Computed values

At the r2SCAN meta-GGA level, BiGaCa$_{6}$O$_{2}$ (Fm$\bar{3}$m) shows a density of 4.14 g/cm³, a cohesive energy of 4.04 eV/atom and a states at Fermi level of 0.019 per eV per atom.
At the r2SCAN meta-GGA level, ThK$_{2}$P$_{2}$ (P$\bar{3}$m1) shows a density of 4.07 g/cm³, an energy above competing phases of 46 meV/atom and a cohesive energy of 3.79 eV/atom.
According to r2SCAN meta-GGA, RuUSb$_{2}$ (P4/nmm) has a density of 10.56 g/cm³, an energy above competing phases of -16 meV/atom, a cohesive energy of 4.73 eV/atom and a states at Fermi level of 0.68 per eV per atom.
According to r2SCAN meta-GGA, Cs4Li3F7 (P321) has a density of 3.50 g/cm³, an energy above competing phases of 49 meV/atom and a cohesive energy of 3.92 eV/atom.